According to DFT-PBEsol, Zr2N2O (space group I4/mmm) (remark: doubtful) has an effective mass of electrons of 0.32 m0.